Simulation summary

At the PBE level, ScInAl2O6 (scandium indium aluminum oxide) (space group R3, rhombohedral) shows a volume of 10.6 Å³/atom.